Calculated properties

ScInS2 (space group R3m), -3.6% biaxial strain in the (0001) plane by GGA-PBEsol -> strain energy 20.86 meV per atom, average in-plane stress (σxx + σyy)/2 (tensile > 0) -4.512 GPa
Au3Cu (space group Pm-3m, cubic), +2% (110) biaxial strain, out-of-plane dimension fixed by LDA -> strain energy 13.43 meV per atom, average in-plane stress (σxx + σyy)/2 (tensile > 0) 7.032 GPa
Sn2GePb5 (space group Pm, monoclinic), under biaxial strain of +3% in the (001) plane by GGA-PBEsol (remark: doubtful) -> strain energy 12.07 meV per atom
tetradymite-type Sb2SeTe2, shear strain of +6.75% between the [1-100] and [0001] directions by sX-LDA -> strain energy 7.435 meV per atom, shear stress 0.925 GPa
Cs2P2SO5 (space group Imm2, orthorhombic), under biaxial strain of -2% in the (001) plane by PET-OMat-S (machine-learned potential) -> strain energy 1.797 meV per atom, average in-plane stress (σxx + σyy)/2 (tensile > 0) -0.566 GPa
Rb3TlCl4 (space group I4/mmm, tetragonal), under biaxial strain of -3% in the (100) plane by PET-OMat-S (machine-learned potential) -> strain energy 8.766 meV per atom, average in-plane stress (σxx + σyy)/2 (tensile > 0) -1.400 GPa
wurtzite CdSe (space group P63mc), -1.5% biaxial strain in the (0001) plane, other dimensions held by Stillinger-Weber (force field) -> strain energy 5.241 meV per atom, average in-plane stress (σxx + σyy)/2 (tensile > 0) -2.074 GPa
Au3In (space group Pmmn, orthorhombic), under biaxial strain of +1.5% in the (001) plane by GGA-PBEsol (remark: doubtful) -> strain energy 3.452 meV per atom
NaCl-type tin selenide, under uniaxial strain of +2.4% in the [110] direction, other dimensions fixed by r²SCAN -> strain energy 4.259 meV per atom, uniaxial tensile stress (negative in compression) 2.094 GPa
BaPbLu4O8 (space group Amm2, orthorhombic), under biaxial strain of -3% in the (001) plane by r²SCAN -> strain energy 19.65 meV per atom, average in-plane stress (σxx + σyy)/2 (tensile > 0) -7.356 GPa
PbBr3 (space group C2/m), +1.12% shear strain between [100] and [010] by rev-vdW-DF2 -> strain energy 0.294 meV per atom, shear stress 0.117 GPa
H4NF (space group P-43m), +1.5% shear strain between [110] and [001] by GGA-PBEsol -> strain energy 0.082 meV per atom, shear stress 0.312 GPa